* hafnium oxide (HfO<sub>2</sub>) in Pca2<sub>1</sub>, nitrogen substitutional on oxygen paired with a fluorine substitutional on oxygen, in its lowest form at each charge: DD-r2SCAN (remark: the supercell may bias an open shell's anisotropy; not checked against measurements) gradient of formation energy against tensile biaxial strain, (001) plane, charge +1, p-type limit (E<sub>F</sub> at VBM) -35 meV/%, strain sensitivity of the charged-state formation energy at the VBM, q = +1, uniaxial tensile stress along [100], signed per unit tensile strain -27 meV/%